Calculations on the reaction Ru(acac)3(g) → Ru(s) + 9/2 C2H4(g) + 6 CO(g) + 3/2 H2(g) (acac: acetylacetonate) with rev-vdW-DF2 (remark: this method missed its lab check, putting depositions too far uphill) yield a reaction energy without zero-point or thermal corrections of 10.04 eV, a reaction Gibbs energy at 200 °C with all gaseous species at partial pressures of 1 bar of 0.77 eV, a reaction Gibbs energy at 300 °C with all gaseous species at partial pressures of 1 bar of -0.92 eV and a reaction Gibbs energy at 400 °C with all gaseous species at partial pressures of 1 bar of -2.61 eV.

Calculations on the reaction Mo((CH3)3CN)2(N(CH3)2)2* → Mo((CH3)3CN)2(CH3NCH2)(N(CH3)2)* + H* on Si-terminated tetragonal MoSi2(112) precovered with 4.8 CH3 per nm² (1.65 nm² cell) with optB88-vdW//rev-vdW-DF2 (remark: the same calculation in rev-vdW-DF2 missed its lab check on clean surfaces' barriers; the barrier may be too high, as the path starts above the reactants' lowest state; the surface itself rearranges; the layer rearranges into a higher form than its reference, and a lower one may exist) yield an activation energy from the adsorbed reactant of 1.78 eV and a transition-state energy referenced to the vapour-phase reactant of 0.92 eV.

Calculations on P incorporated on the Si sublattice adjacent to P incorporated on the Si sublattice in beta-Si<sub>3</sub>N<sub>4</sub> (net spin 1 μB at charge -1 and 0 μB at charge -2) with HSE06 (remark: it has rearranged away from the named sites; one charge is never the lowest (negative U); such values missed their lab check) yield a relaxation energy in charge state -1, from the equilibrium geometry of charge state -2 of 1.33 eV, a Huang–Rhys S of the final charge state -1 after a vertical transition at the geometry of charge state -2 of 27, an effective phonon energy ħΩ in charge state -1, along the -1/-2 configuration coordinate of 45 meV, a relaxation energy in charge state -2, from the equilibrium geometry of charge state -1 of 1.29 eV, a Huang–Rhys S of the final charge state -2 after a vertical transition at the geometry of charge state -1 of 22 and an effective phonon energy ħΩ in charge state -2, along the -1/-2 configuration coordinate of 52 meV.

Calculations on AlH(Me-amd) adsorbed on Al-terminated NiAl(100) (Me-amd: N,N'-dimethylacetamidinate) with rev-vdW-DF2 yield a d_C–C of the adsorbed species of 1.52 angstrom and an intra-adsorbate Al–H bond length of 1.60 angstrom.

With r2SCAN with half a core hole, we obtain for an O atom (neighbours Ga at 1.83 Å (which has 4 O), Zn at 2.11 Å (5 O), In at 2.24 Å (6 O), In at 2.33 Å (6 O)) in amorphous InGaZnO4 (cooled at 3 K/ps) (defect-free, quenched sample 6, 1 eV broadening, energy scale calibrated to ZnO's measured peak) (remark: such values missed their lab check; a learned potential made the glass) an oxygen K-edge photoabsorption onset (defined by σ reaching 0.25 Mb) of 532.44 eV, a center of gravity of the O K-edge absorption from 528 to 548 eV of 538.53 eV, an energy of the 1st of 3 peaks in the oxygen K-edge X-ray absorption spectrum of 534.9 eV, an energy of the 2nd of 3 maxima in the oxygen K-edge X-ray absorption spectrum of 537.5 eV and an O K-edge photoabsorption peak location (no. 3 of 3) of 545.1 eV.

With optB88-vdW//rev-vdW-DF2, we obtain for surface decomposition of SiBrI* to SiI* + Br* on the Si termination of Mo<sub>5</sub>Si<sub>3</sub>(110) (remark: the same calculation in rev-vdW-DF2 missed its lab check) an activation energy from the adsorbed reactant of 0.61 eV.

With RPBE, we obtain for the Si adatom on Si-terminated C49 ZrSi2(130) (ideal cut, lowest-energy termination) (remark: the same calculation in r2SCAN missed its lab check on pure metals' adatoms; a lower path may exist; this ideal face wouldn't be stable in equilibrium) an E<sub>m</sub> (∥ [001]) of 0.78 eV, an E<sub>m</sub> (⊥ [001]) of 1.21 eV and a diffusion barrier across [001] measured from the lowest-energy metastable state on the pathway of 1.16 eV.

Calculations on aqueous Ge-Si scission with OH⁻ as the etching species (Ge(SiH<sub>3</sub>)(OH)<sub>2</sub>-SiH<sub>3</sub> cluster for SiGe) (6 further explicit waters, etchant at 1 mol/L, associative path) with B3LYP-D4/C-PCM (remark: this method missed its lab check; ωB97M-V's barriers for Ge and SiGe are far above those from measured etch rates) yield a Gibbs free energy increase at 25 °C between the two points that define the ωB97M-V barrier of 74.3 kJ/mol.

With harmonic transition-state theory on rev-vdW-DF2, we obtain for aluminum–ligand bond scission Al(N(CH₃)₂)Cl₂* → AlCl₂* + N(CH₃)₂* on Al/Ru-terminated RuAl(110) (remark: this method missed its lab check on barriers) a log10 of the rate constant of the forward reaction in s⁻¹ at 200 °C of 5.9, a log10 of the rate constant of the forward reaction in s⁻¹ at 300 °C of 7.1, a log10 of the rate constant of the forward reaction in s⁻¹ at 400 °C of 8.0, a lg(k<sub>rev</sub>/s⁻¹) at 300 °C, site-normalised, unit coverages of 11.7 and a log10 of the reactive uptake coefficient per gas-surface collision at T = 300 °C of 0.0.

Calculations on a Cl atom (in Cl5Si2; bonded to Si) of the adsorbed product of the step O-H* + Si2Cl6 → O-Si(SiCl3)Cl2* + HCl (SiCl3 = trichlorosilyl) on hydroxylated (0001) slab of hexagonal La<sub>2</sub>O<sub>3</sub> (OH coverage: 10.0 nm⁻²) (coverage 0.83 per nm²) with r2SCAN ΔSCF on r2SCAN+rVV10 geometries (remark: not checked against measurements; one of several forms of this termination; the surface is metastable, as it has a lower form; the product may have lower forms; a little less sure, as it converged slowly) yield a Cl 2p3/2 BE shift (reference: Cl attached to Si in Si<sub>2</sub>Cl<sub>6</sub> vapor) of -4.58 eV and a final-state contribution to the Cl 2p3/2 core-level shift relative to Cl bonded to Si in gas-phase Si<sub>2</sub>Cl<sub>6</sub> of -1.11 eV.

Calculations on F on O's site next to Mg on Ti's site in rutile TiO2 [P42/mnm] (charge 0, spin 1/2, about C1 symmetry, nucleus: F with 1 Mg at 2.01 Å and 2 Ti at 2.09 to 2.11 Å, part of the defect, 2.6 Å from the atom with the most spin) with r2SCAN on HSE06 geometries (remark: this charge is never the stable one) yield a net spin within the atom's Voronoi cell of -0.001 electrons.

Calculations on one CH4 molecule in GeS<sub>2</sub> in non-crystalline form (at one cell's bottleneck, centred 2.38 Å from the nearest atom of the undisturbed glass, closest contact H to S 2.37 Å, at the transition state) with r2SCAN+rVV10 (remark: a learned potential made the glass; the top is approximate, as no saddle converged) yield a highest harmonic eigenfrequency of the guest with the glass immobilised of 3200 cm⁻¹, a harmonic wavenumber ν̃ of the 2nd highest guest mode in a rigid glass matrix of 3170 cm⁻¹, a 3rd highest harmonic frequency of the guest (host atoms fixed) of 3130 cm⁻¹, a 4th highest harmonic frequency of the guest (host atoms fixed) of 3020 cm⁻¹, a 5th highest harmonic frequency of the guest (host atoms fixed) of 1540 cm⁻¹ and a 6th highest harmonic frequency of the guest (host atoms fixed) of 1530 cm⁻¹.

With DD-r2SCAN, we obtain for Ti on Si's site next to interstitial H in 4H-SiC [P63mc] (on the quasi-cubic site of Si, net spin 0 μB at charge +1 and 1 μB at charge 0) (remark: one charge is never the lowest (negative U); such values missed their lab check) an E<sub>em</sub> for electron capture at q = +1 (vertical, if radiative) of 0.64 eV, a vertical absorption energy for exciting an electron from the defect at charge 0 to the conduction band of 1.95 eV, a vertical PL energy, valence band hole captured by the defect at q = 0 of 1.56 eV and a vertical hole photoionization energy of the defect in charge state +1 of 2.86 eV.

With HSE06 on r2SCAN geometries, we obtain for an O atom (bonded to 1 In and 2 Ga; 2.56 Å from the defect) at interstitial H (charge -1; as H on metal; nearest metals In at 1.8 Å, Ga at 2.4 Å, Ga at 2.9 Å, In at 2.9 Å and Zn at 3.0 Å) in amorphous In-Ga-Zn oxide (In:Ga:Zn = 3:2:1) (remark: such values missed their lab check; a learned potential made the glass; usually not the lowest form at this charge) a ¹⁷O quadrupole coupling C_Q (eQV_zz/h) of 5.96 MHz.

With r2SCAN ΔSCF on r2SCAN+rVV10 geometries, we obtain for a surface O atom (bonded to 2 Hf, and to Al of the adsorbate; 0.7 Å below the adsorbate-free surface's top heavy atom) beside the adsorbed product of the step O-AlMeCl* + H2O → O-AlCl(OH)* + CH4 (earlier: AlMe2Cl monomer binds at O-H and loses Me as CH4) on hydroxylated m-HfO<sub>2</sub>(-111) slab with 2.3 singly coordinated and 2.3 bridge-bonded OH groups per nm² of surface (coverage 0.76 per nm²) (remark: its lab check passed, but had no case like this; the product may have lower forms) an O 1s binding energy (referenced to the vacuum level of the adsorbate-free surface, calibrated to one measured line) of 535.30 eV, an O 1s relative binding energy (substrate line set to zero) of 0.10 eV, an initial-state O 1s chemical shift referenced to the substrate signal of -0.48 eV and a relaxation contribution to the O 1s chemical shift with respect to the substrate peak of 0.58 eV.

With HSE06 on r2SCAN geometries, we obtain for an O atom (bonded to 1 In and 2 Ga; to 3 Ga without the defect; 2.46 Å from the defect) at interstitial H (charge -1; as a hydroxyl; nearest metals Ga at 2.4 Å, Ga at 2.5 Å, In at 2.6 Å, Ga at 2.7 Å and In at 2.9 Å) in amorphous mixed oxide of indium, gallium and zinc in the atomic proportions 2:3:1 (remark: such values missed their lab check; a learned potential made the glass; it may ionize in a larger cell; metals trap two of the electrons, and in HSE06 such forms are almost never as stable as charge +1) a ¹⁷O quadrupole coupling C_Q (eQV_zz/h) of 5.50 MHz.

With r2SCAN-D4/SMD//B3LYP-D4, we obtain for the aqueous oxidation of the Si-C bond of Si(OSiH3)(OH)2-CH3 (a cluster model of a low-k organosilicate) by peracetic acid (3 further explicit waters, etchant at 1 mol/L, multistep oxidation) (remark: this method missed its lab check; the change with temperature is unreliable; B3LYP-D4 and ωB97M-V disagree, so the saddle may be misplaced) a log10 of the per-bond transition state theory rate in s⁻¹ at 80 °C in 1 M etchant of -2.9.

Calculations on the reaction Cd* + F* + HNMe2(g) → Cd(NMe2)* + HF(g) at a top Cd atom (originally bonded to 7 F) on CdF<sub>2</sub>(111) (1.50 nm² cell) with rev-vdW-DF2//r2SCAN+rVV10 (remark: not checked against measurements; a state may be metastable) yield a reaction energy for uptake of the ligand of 0.87 eV.

With r2SCAN, we obtain for an O atom (bonded to 1 Ga and 3 Zn; 3.34 Å from the defect) at an O vacancy with one H 2.7 Å away (charge -1; as H on metal; the missing O was bonded to 1 In, 1 Ga and 1 Zn; the metals nearest to the vacant site are Ga at 1.6 Å, Zn at 1.7 Å, In at 2.3 Å, Zn at 3.2 Å and Zn at 3.7 Å) in amorphous mixed oxide of indium, gallium and zinc in the atomic proportions 5:1:6 (remark: such values missed their lab check; a learned potential made the glass; it may ionize in a larger cell; metals trap two of the electrons, and in HSE06 such forms are almost never as stable as charge +1) a ¹⁷O quadrupole coupling C_Q (eQV_zz/h) of -2.80 MHz and a quadrupolar asymmetry of 0.78.

With r2SCAN ΔSCF, we obtain for an In atom (with a share of the trapped electrons; neighbours O at 2.03, 2.17 and 2.18 Å; nearest metal Zn at 2.51 Å; 3.35 Å from the defect) at interstitial H (charge -1; as a hydroxyl; nearest metals Zn at 2.5 Å, Zn at 2.6 Å, Zn at 2.7 Å, Zn at 2.7 Å and In at 2.9 Å) in amorphous indium zinc oxide with an atomic In:Zn ratio of 1:3 (remark: not checked against measurements; a learned potential made the glass; it may ionize in a larger cell; metals trap two of the electrons, and in HSE06 such forms are almost never as stable as charge +1; includes a lasting rearrangement of the glass; without the cell's charged background, about 0.2 eV higher per unit of positive charge) an In 3d core-level shift (CLS) from the mean In binding energy in the pristine film of -0.46 eV.

Calculations on an O atom (bonded to 1 In and 2 Ga; 3.01 Å from the defect) at an O vacancy (charge 0; the missing O was bonded to 1 In and 2 Ga; nearest metals In at 1.7 Å, Ga at 1.8 Å, Ga at 2.8 Å, Ga at 3.1 Å and In at 3.3 Å) in amorphous indium gallium oxide with an atomic In:Ga ratio of 1:2 with HSE06 on r2SCAN geometries (remark: such values missed their lab check; a learned potential made the glass; includes a lasting rearrangement of the glass) yield a ¹⁷O quadrupole coupling C_Q (eQV_zz/h) of 5.94 MHz.

Calculations on Sc on Al's site next to Zr on Al's site in wurtzite AlN [P63mc] (charge -1, spin 1, about Cs symmetry, nucleus: Zr with 5 N at 2.09 to 2.71 Å, part of the defect and with the most spin) with HSE06 yield a net spin within the atom's Voronoi cell of 0.845 electrons, a site-projected net spin of s character (PAW sphere) of 0.055 electrons, a d-orbital spin population in the atom's PAW sphere of 0.539 electrons and a f-orbital spin population in the atom's PAW sphere of 0.002 electrons.

Calculations on the surface reaction CH<sub>3</sub>C(O)O* + O* ⟶ CH<sub>2</sub>C(O)O* + OH* on the Ir(100) slab with rev-vdW-DF2 (remark: this method missed its lab check; the barrier may be too low, as DFT didn't follow the whole path; a lower minimum lies just before the saddle) yield a reaction barrier referenced to the separately adsorbed reactants of 1.21 eV.

Calculations on ZrF<sub>4</sub>* + H* → ZrF<sub>3</sub>* + HF* on Al-terminated D0₂₃-ZrAl<sub>3</sub>(110) with harmonic transition-state theory on RPBE//rev-vdW-DF2 (remark: a lower minimum lies just before the saddle) yield a log10 of the forward rate constant in s⁻¹ at 200 °C, per site at unit coverages of -15.6, a log10 of the forward rate constant in s⁻¹ at 300 °C, per site at unit coverages of -10.3 and a log10 of the forward rate constant in s⁻¹ at 400 °C, per site at unit coverages of -6.6.